PET-MAD-S 1.6 (machine-learned potential) gives ZnHgTe2 (P3m1) a single-crystal elastic constant C44 of 10.21 GPa, a ν (Hill average) of 0.351, a polycrystalline longitudinal elastic wave velocity v_l of 2.994 km s⁻¹, a speed of sound (shear waves, polycrystal) of 1.433 km s⁻¹ and an elastic-constant Debye temperature T_D of 151.3 K.